{"formula": "bare amorphous HfO₂ surface", "case": "reaction [C6H7N]* + HfCl4 → [C6H7N]·HfCl4* at a full inhibitor layer of aniline (bound by aniline → C6H6N* + H*; 1.7 per nm²), supercell area of 1.19 nm²", "xc": "HSE06-D3(BJ)//r2SCAN+rVV10", "remark": "not checked against measurements; one patch of a glass that a learned potential made", "energy change of reaction from isolated reactants to adsorbed products [eV]": -1.84, "ΔE, separated reactants → separated products [eV]": 1.38}